Simulation summary

LiY2Cu2 in P4/mbm was studied in PET-OMat-S (machine-learned potential) (remark: without LO-TO splitting), where its ω_max(Γ) equals 277 cm⁻¹.
Within BEEF-vdW, MgHfNi4 in F-43m (remark: without LO-TO splitting) is found to have an ω_max(Γ) of 348 cm⁻¹.
Hf3Zr2VN6 in P3m1 was studied in PBEsol (remark: without LO-TO splitting), where its ω_max(Γ) equals 656 cm⁻¹.
Within PBEsol, ordered CuTe0.5S0.5 in Cmc2_1 (remark: without LO-TO splitting) is found to have an ω_max(Γ) of 304 cm⁻¹.